{"formula": "ZnMgS2", "sg": "R3m", "xc": "r2SCAN meta-GGA", "remark": "doubtful", "lattice thermal conductivity along the c axis at 300 K [W/(m K)]": 13.92}
{"formula": "CdCaSrS3", "sg": "C2/c", "xc": "TASK", "remark": "doubtful", "hole mass (harmonic mean over directions) [m_e]": 0.901}
{"formula": "Ti2Sc2O7", "sg": "C2/m", "xc": "DFT (PBEsol)", "energy of formation [eV per atom]": -3.38}
{"formula": "IrLa2Ba", "sg": "R3m", "xc": "r2SCAN meta-GGA", "volume [Å³ per atom]": 40.8}
{"formula": "Pt3S2SeOTe2", "sg": "Cm", "xc": "optPBE-vdW", "energy of formation [eV per atom]": -0.35}
{"formula": "AgMgCl3", "sg": "P-31m", "case": "+1.2% biaxial strain in the (11-20) plane", "xc": "r2SCAN meta-GGA", "strain normal to the (11-20) plane [%]": -0.817}
{"formula": "CdCu2GeSe2S2", "sg": "P1", "xc": "r2SCAN meta-GGA", "volume [Å³ per atom]": 21.4}
{"formula": "Rh2Ta", "sg": "Cmcm", "case": "-2.4% biaxial strain in the (010) plane", "xc": "SevenNet-l3i5 (machine-learned potential)", "volume [Å³ per atom]": 15.2}
{"formula": "WO3", "sg": "Pbcn", "case": "+0.5% uniaxial strain along [100]", "xc": "r2SCAN meta-GGA", "lowest optical phonon at the zone centre (negative if imaginary) [cm⁻¹]": -38.21}
{"formula": "rutile GeO2", "sg": "P42/mnm", "case": "+3.6% shear strain between [001] and [100]", "xc": "HSE06 hybrid DFT", "calculated band gap [eV]": 3.81, "experimental value": "unstrained GeO2 (rutile, P42/mnm): band gap 4.68 eV"}
{"formula": "Sn2CdPbTe4", "sg": "P2/m", "case": "-2.4% uniaxial strain along [001]", "xc": "BEEF-vdW", "remark": "without LO-TO splitting", "top optical phonon [cm⁻¹]": 110}
{"formula": "Hf3TiPd2", "sg": "P4mm", "xc": "r2SCAN meta-GGA", "resistivity from phonons at 300 K (in the basal plane) [μΩ cm]": 18.69, "resistivity from phonons at 300 K (along c) [μΩ cm]": 30.87, "electron-phonon coupling constant λ": 0.389, "electrons' mean free path at 300 K [nm]": 7.163}
{"formula": "KLa2NbO6", "sg": "C2/m", "case": "+2% biaxial strain in the (001) plane", "xc": "HSE06 hybrid DFT", "lattice constant a [Å]": 13.00, "lattice constant b [Å]": 5.895, "lattice constant c [Å]": 8.796, "density [g/cm³]": 5.201, "mean distance to the nearest neighbour [Å]": 2.133, "shortest distance from K to its first shell of neighbours [Å]": 2.666}
{"formula": "LiCsO2Cl", "sg": "Cm", "xc": "SevenNet-0 (machine-learned potential)", "energy of formation [eV per atom]": -1.26}
{"formula": "TaNbCo10", "sg": "C2/m", "xc": "SevenNet-l3i5 (machine-learned potential)", "energy of formation [eV per atom]": -0.12}
{"formula": "Al2Ga2BAs5", "sg": "R3m", "case": "+1.5% biaxial strain in the (10-10) plane", "xc": "DFT (PBEsol)", "volume [Å³ per atom]": 21.4}